DFT results

Cu$_{2}$Ru (Immm, no. 71) by DFT (PBEsol) -> mass per unit volume 10.37 g cm⁻³, nearest-neighbor distance averaged over all atoms 2.475 angstrom, cell length a 2.475 angstrom, b-axis lattice constant 3.725 angstrom, c lattice constant 7.928 angstrom, Ru-site bond length averaged over the 12 nearest neighbours 2.588 angstrom
TiSn$_{2}$S$_{3}$Se$_{3}$ (P3m1, no. 156) by rVV10 (remark: doubtful: the gap is so narrow that the bands may be inverted) -> hole conductivity effective mass (directional harmonic mean) 0.218 m₀
HfNb2N (P4/nmm) by MS1 -> D(E) averaged from about 0.2 eV below to about 0.2 eV above E$_{F}$ 0.742 states/eV per atom
AlB$_{2}$N$_{3}$ (Cm, no. 8), under an applied pressure of 10 GPa by r²SCAN+rVV10 -> volume per atom 8.2 Å^3/atom
Zn$_{2}$Mg$_{2}$BeTe$_{5}$ (R3m, no. 160), uniaxial strain ε = +1.2% along [1$\bar{1}$00] by DSH -> calculated energy gap 3.10 eV
BiBa$_{2}$Cs$_{2}$Sb (P$\bar{4}$m2, no. 115) by PET-MAD-S 1.6 (machine-learned potential) -> bulk modulus K 16 GPa
Ag$_{4}$TeS$_{7}$ (P1, no. 1) by DFT (PBEsol) (remark: without LO-TO splitting) -> top zone-centre optical mode 428 cm^-1
AlTi$_{3}$B$_{4}$ (Pmmm, no. 47) by hybrid DFT (HSE06) (remark: doubtful: it includes the strain energy of another functional's geometry) -> formation energy from the elements -0.94 eV per atom
AuZr (Cmcm, no. 63) by hybrid DFT (HSE06) -> calculated energy gap 0.00 eV
Ca2Cu3Si (R-3m) by DFT (r2SCAN) -> formation energy from the elements -0.21 eV per atom
IrLiRb$_{2}$Cl$_{6}$ (I4/m, no. 87) by hybrid DFT (HSE06) (remark: doubtful) -> hole conductivity effective mass (directional harmonic mean) 2.122 m₀
AlSF (P4/nmm, no. 129) by rev-vdW-DF2 -> volume per atom 13.4 Å^3/atom
LaCsSSe (R3m, no. 160) by PBEsol+D3(BJ) -> volume per atom 31.9 Å^3/atom
InAlN$_{2}$ (P$\bar{4}$m2, no. 115), uniaxial strain ε = +3% along [100] by optB88-vdW -> calculated energy gap 0.94 eV; vs observed: Al0.5In0.5N (alloy, wurtzite, P63mc): optical gap 2.56 eV (film, sputtered on sapphire, degenerate n-type 10^20-10^21 cm-3, Burstein-Moss shifted)
CaAgSeI (R-3m) by r²SCAN+rVV10 -> formation energy from the elements -1.41 eV per atom
Al$_{3}$Ta$_{4}$ (P6/mmm, no. 191) by PET-MAD-S 1.6 (machine-learned potential) -> volume per atom 16.5 Å^3/atom